Computed values

Crystal  Symmetry  System  Method  Remark  Result
Mo<sub>3</sub>Al  Pm-3n, #223  substitutional Cr impurity at the Mo site, element-rich limits at μ<sub>i</sub> = μ<sub>i</sub>(pure element) or where a vacancy formation energy reaches zero, other compounds neglected  RPBE on r2SCAN geometries  not checked against measurements  Cr impurity formation energy in the Mo-rich limit, referenced to bulk Cr 0.45 eV; Cr impurity formation energy in the Al-rich limit, referenced to bulk Cr 0.15 eV
clean 2×1-reconstructed Ge(001) surface  -  band of the twist of BH2 bonded to two Ge (one mode per cell) at the reacting site after the step BH3(g) → BH2* + H* (at the two atoms of one dimer (bare Ge and bare Ge)), simulation cell of 2.6 nm²  DFT-PBEsol  other bonds also changed, which the equation doesn't show; the product may have lower forms  harmonic frequency ω 648 cm-1
MgZnO<sub>2</sub> (space group 26, Pmc2₁) with an Nb concentration of 6.6×10²⁰ cm⁻³ on Zn sites (3.12% of them)  -  non-SOC calculation, ordered alloy host at its undoped r2SCAN lattice constants, periodic neutral impurity array  TASK on r2SCAN geometries  not checked against measurements  Fermi-surface band velocity as a fraction of the undoped band's, corrected for folding by the dopant superlattice 0.97; retained spectral weight (unfolded band, Fermi surface) 96 %; Nb contribution to the band at the Fermi level 2.2 %; pre-doping band weight on the replaced atom at E<sub>F</sub> 1.1 %
hydroxylated anatase TiO2(001), with 4.7 terminal OH per nm²  -  N atom (bonded to C and N, and to Ti of the surface) of intact adsorbed 1,2,4-triazole, coverage 0.78 per nm²  HSE06 ΔSCF on r2SCAN+rVV10 geometries  the real surface's full reconstruction is left out  N 1s BE (vs. E<sub>vac</sub> of the adsorbate-free surface, one-point calibration to experiment) 405.89 eV
the reaction Zr(N(CH3)2)4* → Zr(CH3NCH2)(N(CH3)2)3* + H* on Al-terminated D023-ZrAl3(110)  -  -  rev-vdW-DF2  this method puts whole depositions too far uphill  reaction energy with each species adsorbed separately -0.27 eV
bare GaAs(110)  -  C atom (bonded to H and 2 C; one of 2 alike) of intact adsorbed MgCp2, coverage 0.74 per nm²  HSE06 ΔSCF on r2SCAN+rVV10 geometries  its lab check passed, but had no case like this; partly dissociated, with a bond stretched by over 18%  C 1s BE (vs. E<sub>vac</sub> of the adsorbate-free surface, one-point calibration to experiment) 288.85 eV
monoclinic HfO<sub>2</sub>(010) sandwiched between TiN(001) electrodes  -  O atom (bonded to 1 Mg at 2.05 Å and 3 Hf at 2.11 to 2.19 Å; bonded to the added Mg; 4.3 Å into the monoclinic HfO2(010) from the electrode's outer plane) at Mg on Hf's site (3.2 Å into the monoclinic HfO2(010) from the electrode's outer plane) in a stack  PBEsol ΔSCF on r2SCAN geometries  atoms' shifts narrowly missed their lab check; one small model of the interface; the stack has a lower, rebuilt form; the oxide's binding energies are probably too high  O 1s core-electron binding energy (CEBE) from the Fermi level, with one-line calibration to experiment 531.34 eV
HfSiO<sub>4</sub>  I4<sub>1</sub>/amd, #141  substitutional La impurity at the Hf site complexed with a substitutional P impurity at the Si site, charge 0, C2v symmetry, atom: the defect's P, with 4 O as neighbours  DFT-r2SCAN  -  Einstein frequency along the stiffest axis (all other atoms fixed) 805 cm-1; Einstein wavenumber along the intermediate principal axis (all other atoms fixed) 750 cm-1; single-atom vibrational frequency in the softest direction with all other atoms frozen 701 cm-1
C-type Y<sub>2</sub>O<sub>3</sub>  -  substitutional N impurity at the O site complexed with a substitutional Si impurity at the Y site, charge +3, spin 1/2, on the Y site with 6 O at a mean 2.28 Å, about C1 symmetry, nucleus: O with 1 N at 1.38 Å and 3 Y at 2.30 to 2.55 Å, 1.38 Å from the atom with the most spin  DFT-HSE06  -  ¹⁷O isotropic hyperfine coupling constant -19.7 MHz; ¹⁷O anisotropic HFCC A<sub>aniso</sub> (A∥ = A<sub>iso</sub> + 2A_aniso) -35.5 MHz; C<sub>Q</sub>(¹⁷O) -11.8 MHz; η<sub>Q</sub> 0.54; spin density integrated over the atom's Voronoi cell 0.194 electrons; atomic s spin population ρ<sub>s</sub> (PAW sphere) 0.003 electrons
normal Si-O bond in the near-interface region of SiO<sub>2</sub> on the polar faces of 4H-SiC (interface model 3)  -  0.2 Å into the amorphous SiO2 from interface 1, the Si face, (0001), of 4H-SiC against SiO2, total charge 0, reaction: Si-O + NH3 → Si-NH2 + H-O  r2SCAN + harmonic transition-state theory  one path at one site in one model; the bonds that change differ from those named; only H's modes are counted, with one too many at the saddle; no tunnelling; not checked against measurements  forward-rate isotope ratio, H over D, at T = 125 °C 1.2; forward-rate isotope ratio, H over D, at T = 400 °C 1.0; hydrogen/deuterium rate ratio of the back reaction at 125 °C 1.0; hydrogen/deuterium rate ratio of the back reaction at 400 °C 1.0
amorphous In-Zn oxide (In:Zn = 1:3)  -  Zn atom (bonded to 5 O at 2.01 to 2.31 Å), defect-free, quenched sample 7  HSE06 on r2SCAN geometries  such values missed their lab check; a learned potential made the glass  C_Q(⁶⁷Zn) 11.6 MHz
BHI2 adsorbed on Mo(111)  -  -  rev-vdW-DF2  this method missed its lab check on binding energies; some starts fell apart, so it may be short-lived  ΔG<sub>ads</sub> (harmonic approximation, 200 °C, 10 Pa) 0.02 eV; ΔG<sub>ads</sub> (harmonic approximation, 300 °C, 10 Pa) 0.28 eV; ΔG<sub>ads</sub> (harmonic approximation, 400 °C, 10 Pa) 0.52 eV
amorphous 3:1:1 indium-gallium-zinc oxide  -  In atom (bonded to 6 O; 3.71 Å from the defect) (the lower in coupling of 2 such) at an O vacancy holding one H (charge -1; as H on metal; the missing O was bonded to 2 In, 1 Ga and 1 Zn; nearest metals Zn at 2.0 Å, Ga at 2.1 Å, In at 2.3 Å, In at 2.5 Å and In at 3.2 Å)  LAK on r2SCAN geometries  such values missed their lab check, which had only other elements; a learned potential made the glass; it may ionize in a larger cell; metals trap two of the electrons, and in HSE06 such forms are almost never as stable as charge +1  ¹¹⁵In quadrupolar coupling constant C_Q -93 MHz
amorphous indium gallium oxide with an atomic In:Ga ratio of 1:5  -  Ga atom (neighbours O at 1.84, 1.85, 1.88 and 1.89 Å; nearest metal In at 3.18 Å; 4.6 Å from the defect) at an O vacancy with one H 2.1 Å away (charge 0; as H on metal; the missing O was bonded to 3 Ga; the metals nearest to the vacant site are Ga at 1.7 Å, Ga at 2.2 Å, Ga at 2.4 Å, Ga at 3.2 Å and Ga at 3.4 Å)  LAK on r2SCAN geometries  a learned potential made the glass; this form is never the stable one in HSE06  s contribution to the local spin moment in the PAW sphere 0.002 electrons; p component of the local spin magnetization in the PAW sphere 0.002 electrons; d-projected spin population within the atomic PAW sphere 0.001 electrons
amorphous 5:1:6 indium-gallium-zinc oxide  -  O atom (bonded to 2 In and 2 Zn; 3.41 Å from the defect) at interstitial H (charge +1; as a hydroxyl; nearest metals Zn at 2.4 Å, Ga at 2.5 Å, In at 2.7 Å, In at 2.7 Å and In at 3.0 Å)  DFT-r2SCAN  such values missed their lab check; a learned potential made the glass; includes a lasting rearrangement of the glass; the sign means little, as η is near 1  ¹⁷O QCC (C_Q) 0.77 MHz; asymmetry parameter η of the electric field gradient tensor 0.92
amorphous 1:3:6 indium-gallium-zinc oxide  -  O atom (bonded to 4 Zn; 3.64 Å from the defect) at an O vacancy holding two H (charge +2; as one H on metal and a hydroxyl; the missing O was bonded to 2 Ga and 1 Zn; nearest metals Ga at 1.8 Å, Ga at 1.9 Å, Zn at 2.6 Å, Zn at 3.2 Å and Ga at 3.4 Å)  HSE06 on r2SCAN geometries  such values missed their lab check; a learned potential made the glass  ¹⁷O QCC (C_Q) 2.04 MHz